Relaxed structures from a DFT study of a Ge dangling bond (backed by three Ge) near the interface of Al2O3 on Ge(001)

They can include metastable forms and reference structures, such as a clean host or a free molecule. Learned potentials proposed many of the starting structures, and made any amorphous part.

A reaction's end (Al52Ge96H6O91), relaxed in HSE06:
245
Lattice="11.3521 0 0 0 11.3521 0 0.9681 0.4424 29.8057" pbc="T T T"
O 8.53 8.748 0.083
Ge 5.004 10.566 0.437
Ge 2.056 1.962 0.531
Ge 4.385 4.238 0.485
Ge 7.464 1.428 0.675
Ge 10.597 4.887 0.74
Ge 1.075 6.555 0.811
Ge 7.467 7.456 0.82
Ge 9.877 9.713 0.863
Ge 3.347 0.324 1.9
Ge 5.97 2.945 1.913
Ge 0.305 3.049 1.929
Ge 3.076 5.753 1.956
Ge 5.838 8.804 1.982
Ge 8.846 5.866 2.1
Ge 0.239 8.486 2.071
Ge 8.778 0.08 2.174
Ge 1.754 10.133 3.22
Ge 4.469 7.266 3.333
Ge 10.285 1.567 3.385
Ge 7.336 4.42 3.365
Ge 4.635 1.608 3.499
Ge 1.762 4.324 3.468
Ge 7.341 10.018 3.534
Ge 10.188 7.244 3.62
Ge 0.362 0.148 4.776
Ge 8.801 2.989 4.777
Ge 5.935 5.866 4.778
Ge 3.084 8.697 4.76
Ge 5.986 0.145 4.903
Ge 3.164 2.96 4.904
Ge 0.316 5.763 4.868
Ge 8.773 8.665 4.969
Ge 10.217 4.375 6.25
Ge 1.699 7.259 6.236
Ge 4.523 10.068 6.236
Ge 1.733 1.536 6.283
Ge 7.418 1.579 6.269
Ge 4.561 4.442 6.255
Ge 7.345 7.216 6.299
Ge 10.254 10.122 6.25
Ge 3.146 0.12 7.684
Ge 8.839 0.171 7.687
Ge 0.281 2.97 7.668
Ge 5.978 3.005 7.663
Ge 3.129 5.848 7.662
Ge 8.808 5.8 7.669
Ge 0.275 8.66 7.664
Ge 5.937 8.671 7.674
Ge 4.562 1.565 9.092
Ge 10.235 1.581 9.116
Ge 1.702 4.412 9.084
Ge 7.41 4.39 9.088
Ge 10.207 7.235 9.105
Ge 4.532 7.26 9.087
Ge 1.706 10.07 9.067
Ge 7.388 10.086 9.086
Ge 5.989 5.841 10.441
Ge 6.007 0.178 10.528
Ge 11.677 0.155 10.473
Ge 3.091 2.95 10.502
Ge 8.804 2.983 10.528
Ge 11.646 5.828 10.535
Ge 3.095 8.658 10.485
Ge 8.784 8.657 10.527
Ge 4.565 4.415 11.798
Ge 10.248 4.361 11.949
Ge 7.347 7.214 11.943
Ge 4.508 10.095 11.855
Ge 10.247 10.126 11.863
Ge 1.675 1.533 11.986
Ge 7.437 1.574 12.001
Ge 1.697 7.29 11.962
Ge 3.179 5.8 13.234
Ge 5.936 3.066 13.285
Ge 8.822 5.792 13.33
Ge 5.865 8.675 13.276
Ge 11.547 2.873 13.448
Ge 11.633 8.787 13.352
Ge 3.121 11.437 13.368
Ge 8.976 11.537 13.384
Ge 7.384 10.092 14.536
Ge 1.786 4.35 14.607
Ge 4.587 1.552 14.673
Ge 4.461 7.237 14.742
Ge 10.186 7.334 14.678
Ge 7.432 4.343 14.782
Ge 1.648 10.171 14.931
Ge 10.103 1.649 15.144
Ge 6.451 0.563 15.831
Ge 11.751 5.902 15.823
Ge 6.245 6.086 15.977
Ge 8.543 8.583 16.029
Ge 3.058 2.835 16.082
Ge 2.766 8.355 16.176
Ge 7.905 2.52 16.407
Ge 0.541 0.462 16.547
O 7.482 7.223 16.648
O 1.486 7.06 16.817
O 1.677 1.986 17.012
H 11.033 5.205 16.993
O 5.844 11.258 17.342
O 6.328 3.076 17.414
O 9.04 9.517 17.388
O 3.572 9.009 17.534
H 6.298 10.391 17.489
O 3.549 3.553 17.631
O 5.775 5.835 17.701
O 8.674 2.342 18.067
O 11.706 11.004 18.061
O 6.475 9.053 18.206
Al 5.238 4.215 18.401
H 2.994 0.678 18.544
Al 1.833 3.152 18.571
Al 0.977 6.751 18.587
Al 6.604 7.278 18.588
H 3.652 0.978 18.738
Al 4.778 9.13 18.734
O 1.681 5.092 18.813
Al 7.016 2.441 19.041
O 11.403 3.059 18.982
Al 8.354 9.346 19.018
O 1.228 8.324 19.177
O 10.744 6.195 19.332
O 8.15 7.551 19.403
Al 11.685 9.791 19.373
Al 9.862 2.224 19.544
O 5.668 1.503 19.561
O 5.083 7.637 19.617
O 6.653 4.045 19.712
O 4.362 4.754 19.828
O 10.05 9.161 19.839
Al 11.204 4.573 20.039
O 4.497 10.355 19.968
O 7.665 10.679 20.009
O 2.473 3.024 20.232
O 8.132 1.892 20.348
Al 2.706 4.921 20.338
Al 9.795 7.421 20.34
Al 5.991 11.355 20.251
O 10.267 0.682 20.549
O 9.783 3.729 20.7
O 1.364 10.685 20.691
Al 5.63 4.409 21.129
O 2.96 6.566 21.095
Al 3.104 10.464 21.098
O 1.058 4.97 21.285
Al 4.538 7.478 21.306
Al 8.544 11.65 21.341
Al 8.426 3.109 21.625
Al 11.625 0.43 21.651
O 5.651 6.096 21.725
O 11.163 7.37 21.718
O 8.776 6.964 21.828
Al 2.741 2.384 21.869
Al 1.396 6.61 21.927
O 3.461 0.639 22.019
O 3.506 8.977 22.019
O 6.279 11.474 22.037
O 4.563 3.301 22.066
O 6.234 8.477 22.129
O 0.98 1.877 22.323
O 7.273 4.196 22.343
Al 7.074 6.949 22.296
O 8.82 1.646 22.573
O 8.509 10.306 22.649
Al 4.907 0.574 23.081
Al 10.041 7.087 23.06
Al 6.756 9.853 23.101
O 11.277 10.873 23.153
O 2.581 3.232 23.5
O 1.694 6.702 23.591
Al 4.302 3.444 23.811
Al 3.847 9.047 23.774
Al 9.758 10.229 23.948
O 5.104 10.351 23.888
Al 0.905 2.676 24.045
O 7.394 6.417 23.963
Al 7.11 4.564 24.1
O 10.379 5.769 24.234
O 10.008 8.442 24.177
O 4.829 1.813 24.317
Al 8.87 1.814 24.287
O 10.298 2.876 24.419
O 4.422 7.571 24.391
O 5.306 4.751 24.537
O 7.374 2.739 24.558
O 2.585 10.006 24.647
Al 1.045 10.898 24.562
Al 12.122 5.911 24.728
O 7.138 9.101 24.83
O 9.029 11.538 24.977
O 1.318 1.219 25.052
O 0.872 4.224 25.178
Al 9.934 4.376 25.384
Al 4.899 6.321 25.444
Al 7.638 7.453 25.374
O 11.223 10.048 25.587
O 8.158 4.683 25.666
Al 10.717 8.245 25.936
Al 5.178 1.451 26.058
O 12.018 6.971 26.142
O 6.582 11.712 26.168
Al 7.31 3.208 26.31
Al 6.413 9.958 26.257
O 9.043 7.623 26.406
Al 3.242 10.14 26.367
O 3.718 0.573 26.466
O 6.337 6.873 26.474
O 2.754 3.088 26.679
O 3.764 5.866 26.727
Al 8.4 11.647 26.711
Al 2.116 1.43 26.753
O 5.678 2.946 26.824
O 8.528 2.116 26.873
Al 0.904 3.824 26.954
O 10.447 4.036 27.041
O 2.756 8.501 26.969
O 4.875 9.596 26.955
O 1.691 10.964 27.226
Al 2.14 6.83 27.27
O 7.908 9.944 27.313
Al 11.263 10.554 27.431
O 11.93 2.151 27.482
Al 3.434 4.35 27.629
O 9.979 11.72 27.572
O 10.702 8.892 27.652
Al 10.135 2.254 27.752
O 1.757 5.084 27.865
Al 8.974 8.652 27.931
Al 6.388 6.822 28.281
Al 3.878 8.61 28.432
O 6.235 5.196 28.893
O 7.996 7.46 28.904
H 5.535 10.514 28.891
O 2.586 1.356 29.017
O 2.546 7.316 28.974
Al 2.13 11.035 28.991
O 5.244 7.79 29.07
H 10.98 5.042 29.176
O 11.769 10.775 29.296
O 9.579 2.586 29.405
O 3.944 3.774 29.379
O 3.292 9.916 29.452
O 7.292 0.749 29.698
